First-principles data

Within GGA-PBEsol, ReMoO6 (space group P4/mmm) is found to have a DOS within ~0.2 eV of E_F of 0.160 states/eV per atom.

indium ruthenium phosphide (InRu2P) (space group Cmcm, no. 63) was studied in DFT-LDA, where its DOS within ~0.2 eV of E_F equals 0.519 states/eV per atom.

Within GW (G0W0@LDA), CHN5O3 (space group Cc, no. 9) is found to have a theoretical smallest direct gap of 6.522 eV.

Within vdW-DF3-opt2, strontium cobalt vanadium oxide (Sr2CoVO6) (space group Fm-3m, no. 225) (remark: without LO-TO splitting) is found to have a highest-frequency Γ mode without LO–TO splitting of 768 cm⁻¹.

Within HSE, La3Mg4Sc intermetallic (space group P4/mmm, no. 123) is found to have a mean atomic volume of 29.5 A^3/atom.

Within HSE, ScSiIO6 (space group P312, no. 149) is found to have a threshold energy for strong absorption (10 per micrometer) of 2.856 eV, a R at 589 nm of 22.89 %, an optical constant n at 589 nm of 2.835, an optical constant k at λ = 589 nm of 0.000, an optical constant n at 193 nm of 2.117 and an optical constant k at λ = 193 nm of 1.343.

Ba2ZrS2Te2 (space group I4/mmm) (+3% uniaxial strain along [001], other dimensions held) was studied in HSE, where its theoretical smallest direct gap equals 0.666 eV, its strain energy E_s equals 5.210 meV/atom and its tension-positive uniaxial stress equals 1.777 GPa.

TiNb3Co8 intermetallic (space group P3m1, no. 156) was studied in vdW-DF, where its DOS within ~0.4 eV of E_F equals 1.455 states/eV per atom, its spin polarization near E_F equals -5.77 % and its maximum local spin moment equals 0.540 Bohr magnetons.

Pd2AgCu2In (space group P-6m2) was studied in SevenNet-l3i5 (machine-learned potential) (remark: without LO-TO splitting), where its highest-frequency Γ mode without LO–TO splitting equals 200 cm⁻¹.

Within r²SCAN, Zr6PdSn (space group P3) is found to have a mean atomic volume of 21.3 A^3/atom.

Within DFT-LDA, Zn3Pb2STe4 (space group R3m, no. 160) (remark: doubtful: the gap is so narrow that the bands may be inverted) is found to have a harmonic mean of the directional hole effective masses of 0.312 m0.

GdCa3NP2 (space group Immm, no. 71) was studied in MACE-MPA-0 (machine-learned potential), where its K_0 equals 66 GPa.

C13H6Se12 (space group P-1, no. 2) was studied in PBEsol+D3(BJ) (remark: doubtful: the gap is so narrow that the bands may be inverted), where its harmonic mean of the directional hole effective masses equals 0.952 m0.

yttrium sodium tin sulfide (YNaSn2S4) (space group P2/m, no. 10) was studied in GGA-PBEsol (remark: doubtful), where its electron effective mass equals 0.35 m0.

Within r²SCAN, uranium tungsten nitride (UWN4) (space group P4/mmm, no. 123) is found to have a mean atomic volume of 10.9 A^3/atom.

Within PBEsol+DMFT, Ru2CoPt4Ag (space group P4/mmm) is found to have a theoretical VBM–CBM gap of 0.00 eV.